Q: What does hybrid DFT (HSE06) give for Ba2 Cu1 F2 O2 (space group No. 139) (under 2 GPa pressure)?
A: The density of states within about 0.2 eV of the Fermi level is 0.078 states/eV per atom.

Q: What does DFT (PBEsol) give for Cr1 Mo4 Ni1 (space group No. 156) (lattice parameters set to WMo4Ni values)?
A: The density of states within about 0.2 eV of the Fermi level is 1.207 states/eV per atom, the spin polarisation near the Fermi level is -4.45 % and the largest spin moment on one atom is 0.773 μB.